Calculated properties

We ran rev-vdW-DF2 on the band of the O-H stretch of hydrogen-bonded OH bonded to Si (the lower in wavenumber of 2 such; 4 modes per cell) at the reacting site before the step O-H* + HfCl4 → O-HfCl3* + HCl on α-quartz SiO2(0001) with 9.7 geminal silanols per nm² (1.4 nm² cell) (remark: such values missed their lab check in r2SCAN+rVV10) and found that its intensity-weighted ⟨ν̃_harm⟩ is 3258 1/cm.